Simulation summary

YHfGe in P4/nmm, neutral point defect V_Y, 24-atom cell
functional: r²SCAN
average displacement of first-nearest-neighbor atoms away from the defect site: 0.099 Å
largest displacement of a host atom: 0.194 Å